At the binary-encounter-Bethe (BEB) theory on Hartree-Fock orbitals with an ωB97M-V threshold level, gaseous POI2 (name: diiodooxophosphorus) (remark: not checked against measurements) shows a Maxwellian-averaged ionization rate coefficient at an electron temperature of 2 eV of 5e-16 m³/s, a Maxwellian-averaged ionization rate coefficient at an electron temperature of 3 eV of 3.9e-15 m³/s, a Maxwellian-averaged ionization rate coefficient at an electron temperature of 5 eV of 2.3e-14 m³/s and a Maxwellian-averaged ionization rate coefficient at an electron temperature of 10 eV of 1.1e-13 m³/s.
According to HSE06-D3(BJ)//r²SCAN+rVV10, the reaction N-AlMe2* + H → N-AlMe(CH2)* + H2 (hydrogen abstraction by a radical; following N-H* + AlMe3 → N-AlMe2* + CH4; the grafted Al is bonded to one N and one NH2 of the surface) on AlN(101̄0) slab whose top Al atoms each carry one NH₂ and whose top N atoms each carry one H (simulation box cross-sectional area: 0.93 nm2) (remark: not checked against measurements) has an E_act (adsorbed reactants → TS) of 0.19 eV, a transition-state energy relative to the separated reactants of 0.20 eV, a reverse energy barrier from the product state before desorption of 0.43 eV and a largest energy rise from any state to any later state along the reaction coordinate, including product desorption of 0.20 eV.